First-principles data

Within PET-OMat-S (machine-learned potential), a (001)-oriented surface of HfCuGe (space group I4/mmm) (20.0-Å-thick slab) is found to have a surface energy γ of 1.57 J/m^2.